Calculated properties

Within MS2, AlB2-type LuB2 [P6/mmm] is found to have a mean density of states in a window of roughly ±0.4 eV centred on E$_{F}$ of 0.260 states/eV per atom.
AlB2-type ZrB2 [P6/mmm] was studied in DFT (r2SCAN), where its mean density of states in a window of roughly ±0.4 eV centred on E$_{F}$ equals 0.094 states/eV per atom.
Within DFT (PBE), rock-salt NbC (remark: doubtful) is found to have a mean density of states in a window of roughly ±0.4 eV centred on E$_{F}$ of 0.369 states/eV per atom.
Within DFT (PBEsol), ordered Hf$_{0.25}$Ti$_{0.75}$N [Pm$\bar{3}$m, No. 221] is found to have a mean density of states in a window of roughly ±0.4 eV centred on E$_{F}$ of 0.406 states/eV per atom, an isotropic shear modulus μ (Hill approximation) of 190.3 GPa, a Hill-averaged Young's modulus of 469.4 GPa, a highest zone-center phonon frequency of the computed cell of 635.1 cm⁻¹, a mixing energy relative to TiN and HfN in the Fm$\bar{3}$m structure of 30.59 meV atom⁻¹ and a Poisson's ratio ν$_{H}$ in the Hill approximation of 0.234.
rock-salt HfC was studied in DFT (PBEsol), where its mean density of states in a window of roughly ±0.4 eV centred on E$_{F}$ equals 0.149 states/eV per atom, its isotropic shear modulus μ (Hill approximation) equals 190.1 GPa, its Hill-averaged Young's modulus equals 457.1 GPa, its c$_{11}$ equals 548.0 GPa, its c$_{12}$ equals 109.6 GPa and its c$_{44}$ equals 172.8 GPa. Experiment gives HfC (Fm-3m) a shear modulus of 179 GPa (ceramic, 298 K, self-bonded sintered compact), a Young's modulus of 421 GPa (298 K), a C11 of 500 GPa (B1 NaCl, 298 K), a C12 of 114 GPa (B1 NaCl, 298 K) and a C44 of 180 GPa (B1 NaCl, 298 K).
Within DFT (r2SCAN), rock-salt HfN [Fm-3m] is found to have a mean density of states in a window of roughly ±0.4 eV centred on E$_{F}$ of 0.293 states/eV per atom.
Mo3Au [Fm-3m] was studied in WC, where its mean density of states in a window of roughly ±0.4 eV centred on E$_{F}$ equals 1.155 states/eV per atom.
bcc K was studied in DFT (r2SCAN), where its mean density of states in a window of roughly ±0.4 eV centred on E$_{F}$ equals 0.707 states/eV per atom.
Within DFT (PBE), fcc Cu is found to have a mean density of states in a window of roughly ±0.4 eV centred on E$_{F}$ of 0.337 states/eV per atom.
ZrCo2Si2 [Fmmm] was studied in DFT (r2SCAN), where its mean density of states in a window of roughly ±0.4 eV centred on E$_{F}$ equals 0.481 states/eV per atom.
NbW$_{3}$ [Fm$\bar{3}$m, No. 225] was studied in DFT (PBE), where its mean density of states in a window of roughly ±0.4 eV centred on E$_{F}$ equals 0.409 states/eV per atom.
ordered Sn$_{0.875}$Ge$_{0.125}$ [P$\bar{4}$3m, No. 215] was studied in DFT (PBEsol), where its mean density of states in a window of roughly ±0.4 eV centred on E$_{F}$ equals 0.102 states/eV per atom, its isotropic shear modulus μ (Hill approximation) equals 23.19 GPa, its Hill-averaged Young's modulus equals 59.20 GPa, its highest zone-center phonon frequency of the computed cell equals 201.9 cm⁻¹, its mixing energy relative to Ge and Sn in the Fd$\bar{3}$m structure equals 21.17 meV atom⁻¹ and its Poisson's ratio ν$_{H}$ in the Hill approximation equals 0.276.
Within vdW-DF2, Mo [Im$\bar{3}$m, No. 229] is found to have a mean density of states in a window of roughly ±0.4 eV centred on E$_{F}$ of 0.732 states/eV per atom.
Within TPSS, face-centered cubic Ir is found to have a mean density of states in a window of roughly ±0.4 eV centred on E$_{F}$ of 0.970 states/eV per atom.
D022 TaAl$_{3}$ was studied in SCAN, where its mean density of states in a window of roughly ±0.4 eV centred on E$_{F}$ equals 0.163 states/eV per atom.
Within DFT (PBE), rock-salt YS [Fm$\bar{3}$m, No. 225] is found to have a mean density of states in a window of roughly ±0.4 eV centred on E$_{F}$ of 0.417 states/eV per atom.